{"formula": "bixbyite In2O3", "case": "Os_{In} defect, charge +3, spin 1, on the In site with 6 O at a mean 2.19 Å, about C2 symmetry, nucleus: In with 6 O at 2.10 to 2.38 Å, 3.92 Å from the atom with the most spin, mean of 2 alike", "xc": "DD-PBE0 on HSE06 geometries", "¹¹⁵In nuclear quadrupole coupling constant [MHz]": -176, "∫(ρ↑ − ρ↓) dV over the atom's Voronoi cell [electrons]": 0.001}